First-principles data

| crystal | system | method | result |
|---|---|---|---|
| NiSnO2 (nickel tin oxide) | two-dimensional (2D) nanosheet | DFT (PBE) | average nearest-neighbor distance 1.975 Å; vertical height h between the lowest and highest atoms 2.600 Å; lattice parameter a 5.261 Å; b-axis lattice constant 5.306 Å; mean bond length at the Sn site for 4-fold coordination 2.281 Å; mean bond length at the Ni site for 4-fold coordination 1.873 Å |
| TiNiSi2 (titanium nickel silicide) | (100)-oriented film, thickness: approx. 8 Å, indexing: ordered cell, substitution: Hf for outermost Ti | DFT (PBEsol) | average nearest-neighbor distance 2.391 Å; vertical height h between the lowest and highest atoms 6.030 Å; distance from a substituted site to the nearest host atom in the film 2.581 Å |